With r2SCAN, we obtain for Rb$_{24}$La$_{7}$TiSb$_{16}$O$_{48}$ in #12 (remark: the magnetic order is undecided) a maximum magnetic moment on an individual atom of 0.71 μ_B and a saturation magnetization of 0.01 T.

With r2SCAN+rVV10, we obtain for Cd$_{3}$MnTe$_{4}$ (cadmium manganese telluride) in #25 a maximum magnetic moment on an individual atom of 4.36 μ_B, a saturation magnetization of 0.00 T and a magnetic energy difference ΔE = E$_{other}$ − E$_{FM}$ (lowest-energy other order) of -29 meV per magnetic atom.

With r2SCAN+rVV10, we obtain for CoSn23Ge8Te32 in Cm a maximum magnetic moment on an individual atom of 2.35 μ_B, a saturation magnetization of 0.00 T, an absolute DOS spin polarization at E$_{F}$ of 41 % and a magnetic energy difference ΔE = E$_{other}$ − E$_{FM}$ (lowest-energy other order) of -10 meV per magnetic atom.

Calculations on MnTi16Sn3O40 in P1 with r2SCAN (remark: the magnetic order is undecided) yield a maximum magnetic moment on an individual atom of 2.51 μ_B, a saturation magnetization of 0.05 T and a magnetic energy difference ΔE = E$_{other}$ − E$_{FM}$ (lowest-energy other order) of 0.0 meV per magnetic atom.

Calculations on the Hf-Zr-Fe compound HfZr$_{2}$Fe$_{9}$ in #166 with r2SCAN yield a maximum magnetic moment on an individual atom of 2.60 μ_B, a saturation magnetization of 1.24 T, an absolute DOS spin polarization at E$_{F}$ of 18 % and a magnetic energy difference ΔE = E$_{other}$ − E$_{FM}$ (lowest-energy other order) of 125 meV per magnetic atom.

With r2SCAN, we obtain for the Mn-Ir compound MnIr$_{4}$ in #87 a maximum magnetic moment on an individual atom of 3.54 μ_B, a saturation magnetization of 0.00 T, an absolute DOS spin polarization at E$_{F}$ of 0.00 % and a magnetic energy difference ΔE = E$_{other}$ − E$_{FM}$ (lowest-energy other order) of -109 meV per magnetic atom.

Calculations on Pu11Ru4Sn9 in Cmmm with r2SCAN yield a maximum magnetic moment on an individual atom of 5.39 μ_B, a saturation magnetization of 1.13 T, an absolute DOS spin polarization at E$_{F}$ of 61 % and a magnetic energy difference ΔE = E$_{other}$ − E$_{FM}$ (lowest-energy other order) of 20 meV per magnetic atom.

Calculations on CuPdO$_{2}$ (copper palladium oxide) in #53 with r2SCAN yield a maximum magnetic moment on an individual atom of 0.58 μ_B, a saturation magnetization of 0.00 T and a magnetic energy difference ΔE = E$_{other}$ − E$_{FM}$ (lowest-energy other order) of -50 meV per magnetic atom.

With r2SCAN+U, we obtain for BaCuO$_{2}$(O$_{2}$) in #2 a maximum magnetic moment on an individual atom of 0.33 μ_B and a saturation magnetization of 0.00 T.

Calculations on FeHfI$_{6}$ (iron hafnium iodide) in #163 with r2SCAN+rVV10 (remark: the magnetic order is undecided) yield a maximum magnetic moment on an individual atom of 3.53 μ_B and a saturation magnetization of 0.00 T.

Calculations on V2Sb in I4/mmm with r2SCAN yield a maximum magnetic moment on an individual atom of 1.80 μ_B, a saturation magnetization of 0.00 T and an absolute DOS spin polarization at E$_{F}$ of 0.00 %.

Calculations on Ag$_{16}$Cu$_{8}$PdO$_{4}$(PO$_{4}$)$_{7}$ in #1 with r2SCAN (remark: the magnetic order is undecided) yield a maximum magnetic moment on an individual atom of 0.43 μ_B, a saturation magnetization of 0.01 T and a magnetic energy difference ΔE = E$_{other}$ − E$_{FM}$ (lowest-energy other order) of -21 meV per magnetic atom.